DFT results

am-HfO2 with a surface OH concentration of 6.7 per nm², surface Hf atom (bonded to 6 O and H; 3.0 Å below the adsorbate-free surface's top heavy atom) beside intact adsorbed SiH3Cl, θ = 0.84 nm⁻² / PBEsol ΔSCF on r2SCAN+rVV10 geometries (remark: its lab check passed, but had no case like this; one small patch, and a learned potential made the glass; its calibration, in a metal, may not carry over; at best metastable, as a reacted form is lower; less sure for a transition metal in a compound) / Hf 4f7/2 binding energy (referenced to the vacuum level of the adsorbate-free surface, calibrated to one measured line): 20.41 eV
Si(111), with one OH on each top Si atom, Hf atom (bonded to 4 Cl, and to 2 O of the surface) of intact adsorbed HfCl4, coverage 0.87 per nm² / r2SCAN ΔSCF on r2SCAN+rVV10 geometries (remark: its lab check passed, but had no case like this; an idealized termination; its calibration, in a metal, may not carry over; less sure, as electrons probably drifted into a level that the hole pulls down; less sure for a transition metal in a compound) / Hf 4f7/2 binding energy (referenced to the vacuum level of the adsorbate-free surface, calibrated to one measured line): 21.86 eV
bare Ru(0001), Hf atom (bonded to H, 6 C and 2 Cl, and to 3 Ru of the surface) of intact adsorbed HfCp2Cl2, coverage 0.99 per nm² / PBEsol ΔSCF on r2SCAN+rVV10 geometries (remark: its lab check passed, but had no case like this; partly dissociated, with a bond stretched by over 18%; its calibration, in a metal, may not carry over; less sure for a transition metal in a compound) / Hf 4f7/2 BE (vs. EF, one-point calibration to experiment): 15.32 eV
bare Ti(0001) surface, Hf atom (in Cl2Hf; bonded to 2 Cl, and to 5 Ti of the surface) of reacted HfCl4 (split into Cl2Hf (on Ti) and 2 × Cl (on Ti)), θ = 0.84 nm⁻² / PBEsol ΔSCF on r2SCAN+rVV10 geometries (remark: its lab check passed, but had no case like this; its calibration, in a metal, may not carry over; other products may be lower; less sure for a transition metal in a compound) / Hf 4f7/2 BE (vs. EF, one-point calibration to experiment): 14.68 eV
bare Mo(110) surface, Hf atom (bonded to 4 N) of intact adsorbed Hf(NEt2)4, θ = 0.65 nm⁻² / RPBE ΔSCF on r2SCAN+rVV10 geometries (remark: its lab check passed, but had no case like this; its calibration, in a metal, may not carry over; less sure for a transition metal in a compound) / Hf 4f7/2 BE (vs. EF, one-point calibration to experiment): 15.39 eV
W(110)-(2×1) with 0.5 ML of O in threefold hollow sites, Hf atom (in C6H18HfN3; bonded to 3 N, and to 2 O of the surface) of the adsorbed product of the step Hf(NMe2)4 → Hf(NMe2)3* + NMe2*, θ = 0.88 nm⁻² / PBEsol ΔSCF on r2SCAN+rVV10 geometries (remark: its lab check passed, but had no case like this; its calibration, in a metal, may not carry over; the product may have lower forms; less sure for a transition metal in a compound) / Hf 4f7/2 BE (vs. EF, one-point calibration to experiment): 15.32 eV
hydroxylated (111)-oriented MgO slab with 13.1 bridged OH groups per nm², Hf atom (bonded to 4 N, and to O of the surface) of intact adsorbed Hf(NMe2)4, θ = 1.09 nm⁻² / r2SCAN ΔSCF on r2SCAN+rVV10 geometries (remark: its lab check passed, but had no case like this; its calibration, in a metal, may not carry over; less sure for a transition metal in a compound) / Hf 4f7/2 binding energy (referenced to the vacuum level of the adsorbate-free surface, calibrated to one measured line): 18.77 eV